Computed values

| Compound | Case | Method | Remark | Result |
|---|---|---|---|---|
| a-In–Ga–Zn–O with cation ratio In:Ga:Zn = 1:2:1 | In atom (with a share of the trapped electrons; neighbours O at 2.12, 2.12, 2.17 and 2.31 Å; nearest metal Ga at 2.56 Å; 1.72 Å from the defect) at an O vacancy (charge 0; the missing O was bonded to 1 In, 2 Ga and 1 Zn; nearest metals Ga at 1.6 Å, In at 1.7 Å, Ga at 2.1 Å, Zn at 2.5 Å and Zn at 3.6 Å) | r²SCAN | not checked against measurements; a learned potential made the glass; with the core hole its sign may differ | In 1s binding energy shift in the initial-state approximation, relative to the In mean in the pristine film -0.25 eV; ΔEB(In 1s, initial state) with respect to the same site in the defect-free cell 0.14 eV |
| a-In–Ga–Zn–O with cation ratio In:Ga:Zn = 2:1:1 | In atom (bonded to 5 O; 3.00 Å from the defect) at interstitial H (charge -1; as a hydroxyl; nearest metals In at 2.5 Å, Zn at 2.6 Å, Ga at 2.6 Å, In at 2.6 Å and In at 3.0 Å) | r²SCAN | not checked against measurements; a learned potential made the glass; it may ionize in a larger cell; metals trap two of the electrons, and in HSE06 such forms are almost never as stable as charge +1; includes a lasting rearrangement of the glass; without the cell's charged background, about 0.2 eV higher per unit of positive charge; with the core hole its sign may differ | In 1s binding energy shift in the initial-state approximation, relative to the In mean in the pristine film 0.18 eV; ΔEB(In 1s, initial state) with respect to the same site in the defect-free cell 0.08 eV |
| a-In–Ga–Zn–O with cation ratio In:Ga:Zn = 3:2:1 | In atom (bonded to 5 O; 3.16 Å from the defect) at interstitial H (charge -1; as a hydroxyl; nearest metals Ga at 2.3 Å, Zn at 2.5 Å, Ga at 2.6 Å, In at 2.8 Å and In at 2.8 Å) | r²SCAN | not checked against measurements; a learned potential made the glass; metals trap two of the electrons, and in HSE06 such forms are almost never as stable as charge +1; includes a lasting rearrangement of the glass; without the cell's charged background, about 0.2 eV higher per unit of positive charge; with the core hole its sign may differ | In 1s binding energy shift in the initial-state approximation, relative to the In mean in the pristine film -0.15 eV; ΔEB(In 1s, initial state) with respect to the same site in the defect-free cell -0.03 eV |
| amorphous In-Ga-Zn oxide (In:Ga:Zn = 4:1:1) | In atom (neighbours O at 2.12, 2.14, 2.15, 2.19 and 2.21 Å; H at 1.95 Å; nearest metal Ga at 3.09 Å; 1.95 Å from the defect) at an O vacancy holding one H (charge +1; as H on metal; the missing O was bonded to 3 In and 1 Ga; nearest metals In at 2.2 Å, In at 2.3 Å, Zn at 2.8 Å, In at 2.8 Å and Ga at 3.3 Å) | r²SCAN | not checked against measurements; a learned potential made the glass; without the cell's charged background, about 0.2 eV higher per unit of positive charge; with the core hole its sign may differ | In 1s binding energy shift in the initial-state approximation, relative to the In mean in the pristine film 0.05 eV; ΔEB(In 1s, initial state) with respect to the same site in the defect-free cell 0.17 eV |
| InGaZnO4 in the amorphous phase | In atom (bonded to 5 O; 3.95 Å from the defect) at interstitial H (charge +1; as a hydroxyl; nearest metals In at 2.4 Å, In at 2.6 Å, Ga at 2.9 Å, In at 3.0 Å and Ga at 3.1 Å) | r²SCAN | not checked against measurements; a learned potential made the glass; without the cell's charged background, about 0.2 eV higher per unit of positive charge; with the core hole its sign may differ | In 1s binding energy shift in the initial-state approximation, relative to the In mean in the pristine film 0.28 eV; ΔEB(In 1s, initial state) with respect to the same site in the defect-free cell 0.01 eV |
| In2O3 in the amorphous phase | In atom (bonded to 6 O; 3.73 Å from the defect) at an O vacancy holding two H (charge 0; as two H on metals; the missing O was bonded to 4 In; nearest metals In at 2.0 Å, In at 2.2 Å, In at 2.3 Å, In at 2.6 Å and In at 3.7 Å) | r²SCAN | not checked against measurements; a learned potential made the glass; with the core hole its sign may differ | In 1s binding energy shift in the initial-state approximation, relative to the In mean in the pristine film 0.21 eV; ΔEB(In 1s, initial state) with respect to the same site in the defect-free cell -0.07 eV |
| a-In–Ga–Zn–O with cation ratio In:Ga:Zn = 4:2:3 | In atom (neighbours O at 2.08, 2.11, 2.14, 2.14 and 2.24 Å; nearest metal In at 3.19 Å), defect-free, quenched sample 3 | r²SCAN | not checked against measurements; a learned potential made the glass | In 1s binding energy shift in the initial-state approximation, relative to the In mean in the pristine film 0.01 eV |
| amorphous In-Ga-Zn oxide (In:Ga:Zn = 5:1:6) | In atom (bonded to 5 O; 2.56 Å from the defect) at an O vacancy holding one H (charge +1; as H on metal; the missing O was bonded to 3 In; nearest metals In at 2.1 Å, In at 2.3 Å, In at 2.6 Å, In at 2.9 Å and In at 3.3 Å) | r²SCAN | not checked against measurements; a learned potential made the glass; without the cell's charged background, about 0.2 eV higher per unit of positive charge; with the core hole its sign may differ | In 1s binding energy shift in the initial-state approximation, relative to the In mean in the pristine film 0.48 eV; ΔEB(In 1s, initial state) with respect to the same site in the defect-free cell 0.58 eV |
| a-In–Ga–Zn–O with cation ratio In:Ga:Zn = 2:1:3 | In atom (bonded to 6 O; 3.24 Å from the defect) at interstitial H (charge -1; as H on metal; nearest metals In at 1.8 Å, In at 2.5 Å, In at 2.9 Å, In at 3.2 Å and Zn at 3.3 Å) | r²SCAN | not checked against measurements; a learned potential made the glass; usually not the lowest form at this charge; without the cell's charged background, about 0.2 eV higher per unit of positive charge; with the core hole its sign may differ | In 1s binding energy shift in the initial-state approximation, relative to the In mean in the pristine film 0.05 eV; ΔEB(In 1s, initial state) with respect to the same site in the defect-free cell -0.55 eV |
| amorphous In-Ga-O with In:Ga = 2:1 | In atom (with a share of the trapped electrons; neighbours O at 2.10, 2.18 and 2.40 Å; H at 2.11 Å; nearest metal In at 2.82 Å; 1.4 Å from the defect) at an O vacancy holding one H (charge -1; as H on metal; the missing O was bonded to 2 In and 1 Ga; nearest metals In at 1.4 Å, In at 1.9 Å, Ga at 2.2 Å, In at 3.4 Å and In at 3.4 Å) | r²SCAN | not checked against measurements; a learned potential made the glass; metals trap two of the electrons, and in HSE06 such forms are almost never as stable as charge +1; without the cell's charged background, about 0.2 eV higher per unit of positive charge; with the core hole its sign may differ | In 1s binding energy shift in the initial-state approximation, relative to the In mean in the pristine film 0.51 eV; ΔEB(In 1s, initial state) with respect to the same site in the defect-free cell 1.09 eV |
| amorphous In-Zn-O with In:Zn = 1:3 | In atom (with a share of the trapped electrons; neighbours O at 2.11, 2.21, 2.30 and 2.38 Å; nearest metal Zn at 2.86 Å; 1.42 Å from the defect) at an O vacancy holding one H (charge -1; as H on metal; the missing O was bonded to 1 In and 3 Zn; nearest metals In at 1.4 Å, Zn at 1.8 Å, Zn at 2.1 Å, Zn at 2.7 Å and Zn at 3.3 Å) | r²SCAN | not checked against measurements; a learned potential made the glass; it may ionize in a larger cell; metals trap two of the electrons, and in HSE06 such forms are almost never as stable as charge +1; without the cell's charged background, about 0.2 eV higher per unit of positive charge; with the core hole its sign may differ | In 1s binding energy shift in the initial-state approximation, relative to the In mean in the pristine film 0.09 eV; ΔEB(In 1s, initial state) with respect to the same site in the defect-free cell 0.10 eV |
| amorphous In-Ga-Zn oxide (In:Ga:Zn = 3:1:1) | In atom (bonded to 6 O; 3.94 Å from the defect) at an O vacancy holding one H (charge -1; as H on metal; the missing O was bonded to 2 In and 2 Zn; nearest metals Ga at 1.6 Å, In at 1.6 Å, Zn at 2.1 Å, Ga at 3.2 Å and Zn at 3.4 Å) | r²SCAN | not checked against measurements; a learned potential made the glass; it may ionize in a larger cell; metals trap two of the electrons, and in HSE06 such forms are almost never as stable as charge +1; without the cell's charged background, about 0.2 eV higher per unit of positive charge; with the core hole its sign may differ | In 1s binding energy shift in the initial-state approximation, relative to the In mean in the pristine film -0.13 eV; ΔEB(In 1s, initial state) with respect to the same site in the defect-free cell -0.11 eV |
| amorphous In-Ga-O with In:Ga = 1:1 | In atom (bonded to 6 O; 3.69 Å from the defect) at interstitial H (charge -1; as H on metal; nearest metals Ga at 1.5 Å, In at 1.9 Å, In at 3.1 Å, Ga at 3.2 Å and Ga at 3.2 Å) | r²SCAN | not checked against measurements; a learned potential made the glass; usually not the lowest form at this charge; without the cell's charged background, about 0.2 eV higher per unit of positive charge; with the core hole its sign may differ | In 1s binding energy shift in the initial-state approximation, relative to the In mean in the pristine film -0.27 eV; ΔEB(In 1s, initial state) with respect to the same site in the defect-free cell -0.10 eV |
| amorphous In-Zn-O with In:Zn = 1:1 | In atom (bonded to 6 O; 3.90 Å from the defect) at an O vacancy holding one H (charge -1; as H on metal; the missing O was bonded to 4 In; nearest metals In at 1.9 Å, In at 2.1 Å, In at 2.3 Å, In at 2.6 Å and Zn at 3.1 Å) | r²SCAN | not checked against measurements; a learned potential made the glass; it may ionize in a larger cell; metals trap two of the electrons, and in HSE06 such forms are almost never as stable as charge +1; without the cell's charged background, about 0.2 eV higher per unit of positive charge; with the core hole its sign may differ | In 1s binding energy shift in the initial-state approximation, relative to the In mean in the pristine film -0.33 eV; ΔEB(In 1s, initial state) with respect to the same site in the defect-free cell -0.14 eV |
| a-In–Ga–Zn–O with cation ratio In:Ga:Zn = 2:1:2 | In atom (bonded to 5 O; to 6 O without the defect; 2.29 Å from the defect) at an O vacancy (charge +2; the missing O was bonded to 3 In and 1 Zn; nearest metals In at 2.1 Å, Zn at 2.1 Å, In at 2.3 Å, In at 2.7 Å and In at 3.3 Å) | r²SCAN | not checked against measurements; a learned potential made the glass; without the cell's charged background, about 0.2 eV higher per unit of positive charge; with the core hole its sign may differ | In 1s binding energy shift in the initial-state approximation, relative to the In mean in the pristine film -0.05 eV; ΔEB(In 1s, initial state) with respect to the same site in the defect-free cell 0.46 eV |
| amorphous In-Ga-Zn oxide (In:Ga:Zn = 5:1:3) | In atom (bonded to 5 O; to 6 O without the defect; 3.84 Å from the defect) at an O vacancy holding one H (charge +1; as H on metal; the missing O was bonded to 3 In and 1 Zn; nearest metals In at 1.9 Å, In at 2.5 Å, In at 2.5 Å, Zn at 2.6 Å and In at 3.3 Å) | r²SCAN | not checked against measurements; a learned potential made the glass; includes a lasting rearrangement of the glass; without the cell's charged background, about 0.2 eV higher per unit of positive charge; with the core hole its sign may differ | In 1s binding energy shift in the initial-state approximation, relative to the In mean in the pristine film -0.11 eV; ΔEB(In 1s, initial state) with respect to the same site in the defect-free cell -0.15 eV |
| a-In–Ga–Zn–O with cation ratio In:Ga:Zn = 2:2:1 | In atom (bonded to 6 O; 3.06 Å from the defect) at interstitial H (charge -1; as a hydroxyl; nearest metals Ga at 2.7 Å, In at 2.7 Å, In at 2.8 Å, In at 2.9 Å and In at 3.1 Å) | r²SCAN | not checked against measurements; a learned potential made the glass; metals trap two of the electrons, and in HSE06 such forms are almost never as stable as charge +1; without the cell's charged background, about 0.2 eV higher per unit of positive charge; with the core hole its sign may differ | In 1s binding energy shift in the initial-state approximation, relative to the In mean in the pristine film 0.07 eV; ΔEB(In 1s, initial state) with respect to the same site in the defect-free cell 0.12 eV |
| a-In–Ga–Zn–O with cation ratio In:Ga:Zn = 10:1:1 | In atom (bonded to 5 O; 2.55 Å from the defect) at interstitial H (charge -1; as a hydroxyl; nearest metals In at 2.5 Å, In at 2.6 Å, In at 2.8 Å, In at 2.8 Å and Zn at 3.4 Å) | r²SCAN | not checked against measurements; a learned potential made the glass; it may ionize in a larger cell; metals trap two of the electrons, and in HSE06 such forms are almost never as stable as charge +1; without the cell's charged background, about 0.2 eV higher per unit of positive charge; with the core hole its sign may differ | In 1s binding energy shift in the initial-state approximation, relative to the In mean in the pristine film 0.28 eV; ΔEB(In 1s, initial state) with respect to the same site in the defect-free cell 0.09 eV |
| a-In–Ga–Zn–O with cation ratio In:Ga:Zn = 3:1:2 | In atom (bonded to 5 O; 3.68 Å from the defect) at an O vacancy (charge +2; the missing O was bonded to 1 In and 2 Zn; nearest metals Zn at 2.2 Å, In at 2.6 Å, Zn at 2.9 Å, Zn at 3.2 Å and In at 3.2 Å) | r²SCAN | not checked against measurements; a learned potential made the glass; without the cell's charged background, about 0.2 eV higher per unit of positive charge; with the core hole its sign may differ | In 1s binding energy shift in the initial-state approximation, relative to the In mean in the pristine film 0.46 eV; ΔEB(In 1s, initial state) with respect to the same site in the defect-free cell 0.07 eV |
| amorphous In-Zn-O with In:Zn = 5:1 | In atom (bonded to 5 O; 2.82 Å from the defect) at an O vacancy (charge +2; the missing O was bonded to 4 In; nearest metals In at 2.1 Å, In at 2.2 Å, In at 2.4 Å, In at 2.8 Å and In at 3.6 Å) | r²SCAN | not checked against measurements; a learned potential made the glass; without the cell's charged background, about 0.2 eV higher per unit of positive charge; with the core hole its sign may differ | In 1s binding energy shift in the initial-state approximation, relative to the In mean in the pristine film 0.04 eV; ΔEB(In 1s, initial state) with respect to the same site in the defect-free cell -0.04 eV |
| amorphous In-Ga-O with In:Ga = 3:1 | In atom (bonded to 6 O; to 5 O without the defect; 3.92 Å from the defect) at an O vacancy (charge 0; the missing O was bonded to 2 In and 1 Ga; nearest metals Ga at 1.6 Å, In at 2.0 Å, In at 2.6 Å, In at 2.9 Å and In at 3.7 Å) | r²SCAN | not checked against measurements; a learned potential made the glass; with the core hole its sign may differ | In 1s binding energy shift in the initial-state approximation, relative to the In mean in the pristine film 0.07 eV; ΔEB(In 1s, initial state) with respect to the same site in the defect-free cell 0.09 eV |